Calculated properties

At the r2SCAN+rVV10 level, MoCl<sub>5</sub> precursor or reactant on an unpassivated monoclinic ZrO<sub>2</sub>(-111) surface (molecularly adsorbed at 0.75 per nm²) (remark: not checked against measurements; at best metastable, as a reacted form is lower in r2SCAN+rVV10) shows an adsorption energy (negative if bound) of -3.54 eV.
According to RPBE-D3//r2SCAN+rVV10, C2H6 adsorbed on amorphous HfO2 with 6.7 OH per nm² (coverage 0.84 per nm², intact) (remark: not checked against measurements; one small patch, and a learned potential made the glass) has an adsorption energy (negative if bound) of -0.53 eV.
At the ωB97M-V//r2SCAN+rVV10 level, HfCl4 adsorbed on fluorinated bixbyite In2O3(111), with 3.4 bridging F per nm² (coverage 0.56 per nm², intact) (remark: not checked against measurements; a bond of the surface opens) shows an adsorption energy (negative if bound) of -2.92 eV.
According to r2SCAN+rVV10, benzotriazole adsorbed on α-quartz SiO2(0001) with 9.7 geminal silanols per nm² (coverage 0.70 per nm², intact) (remark: this method missed its lab check) has an adsorption energy (negative if bound) of -0.83 eV.
At the rev-vdW-DF2//r2SCAN+rVV10 level, SiMe3(NHSiMe3) adsorbed on Si(100)-(2×1), with one H on each dimer atom (molecularly adsorbed at 0.85 per nm²) (remark: not checked against measurements) shows an adsorption energy (negative if bound) of -0.49 eV.
According to rev-vdW-DF2, AlBrCl<sub>2</sub> adsorbed on the Al/Sc termination of Al<sub>3</sub>Sc(111) (remark: this method missed its lab check) has an adsorption energy (negative if bound) of -1.96 eV and a formation energy (against Al(s), HBr(g), HCl(g) and H2(g)) of -4.96 eV.
At the rev-vdW-DF2//r2SCAN+rVV10 level, GaEt3 adsorbed on β-Si3N4(0001) with 6.0 OH and 6.0 NH per nm² (molecularly adsorbed at 0.67 per nm²) (remark: not checked against measurements; the surface is metastable, as it has a lower form) shows an adsorption energy (negative if bound) of -0.71 eV.
According to HSE06-D3//r2SCAN+rVV10, adsorbed Si<sub>2</sub>H<sub>6</sub> on the Si<sub>0.5</sub>Ge<sub>0.5</sub>(100)-2×1 surface with singly H-terminated dimers (one H per dimer atom) (molecularly adsorbed at 0.82 per nm²) (remark: not checked against measurements; one random arrangement of the alloy) has an adsorption energy (negative if bound) of -0.55 eV.